Simulation summary

ωB97X-D3(BJ) run on gaseous HfH(iPr)3⁻, doublet, anion of: hydridotriisopropylhafnium (remark: the ion is at best metastable) finished: lowest Hirshfeld spin population on one isopropyl ligand = 0.06, highest Hirshfeld spin population on one isopropyl ligand = 0.07